Simulation summary

Pd5CuAs [P4/mmm], substitutional Ge impurity at the As site (GeAs), 1 in 4 by r2SCAN meta-GGA -> lattice constant a 3.955 Å, lattice constant c 6.793 Å, mean distance from the doped site to its 8 nearest neighbours 2.482 Å, change in volume per atom -0.094 %
SnGe3 [Imm2], (010) surface, 13.7 Å film, hydrogen-capped by DFT (PBEsol) -> density of states within about 0.2 eV of the Fermi level 0.029 states/eV per atom
Mg3CrN4 [Pmn21] by r2SCAN meta-GGA -> formation energy -0.88 eV/atom
PtAgCu2 [R-3m], (11-20) surface, 6.8 Å film by DFT (PBEsol) -> work function 4.60 eV
LaAgSeTe [P21/c], substitutional S impurity at the Te site (STe), 1 in 8 by HSE06 hybrid DFT -> computed widest gap near the Fermi level 1.381 eV, computed gap between filled and empty levels 1.381 eV
GdCr2Si2 [I4/mmm], (100) surface, 3.8 Å film by PET-OMat-S (machine-learned potential) -> surface energy 2.18 J/m2
CrOCl [Pmmn], sheet, 2 layers by rev-vdW-DF2 -> net magnetic moment 1.00 μB/atom
V2Mo [I4/mmm], (110) surface, 6.4 Å film by DFT-LDA (remark: doubtful: it includes the strain energy of another functional's geometry) -> surface energy 3.15 J/m2
Ti2WMoC4 [C2/m] by DFT (PBEsol) -> volume 10.0 Å³/atom
(001) Y2C surface [Fd-3m], 12.8 Å film by MS0 -> computed band gap 0.00 eV; vs lab value: bulk Y2C (R-3m): band gap 0 eV (metallic, no gap)
YPSe4 [P-1] by HSE06+D3(BJ) -> computed smallest direct gap 2.081 eV
LaRu2AlO6 [Pmn21] by r2SCAN meta-GGA -> formation energy -2.07 eV/atom
Gd2OS2 [P21/c], (010) surface, 10.4 Å film by DFT (PBEsol) -> mean distance to the nearest neighbour 2.399 Å, distance between the film's outermost nuclei 9.813 Å, shortest distance between two atoms 2.144 Å
ScTi2Al4 [I4/mmm], substitutional Hf impurity at the Ti site (HfTi), 1 in 8 by DFT (PBEsol) -> density of states within about 0.4 eV of the Fermi level 0.888 states/eV per atom
As2SSe2 [C2/m], substitutional Cd impurity at the As site (CdAs) (6-fold site), 1 in 12 by MACE-MPA-0+D3(BJ) (machine-learned potential) -> substitution energy -0.74 eV
Bi2Sb2Se3Te3, neutral Bi on the Te site (BiTe) (3-fold site) in a sheet, 20-atom cell by DFT (PBEsol) -> net spin moment of the cell 0.991 μB, largest spin moment on one atom 0.163 μB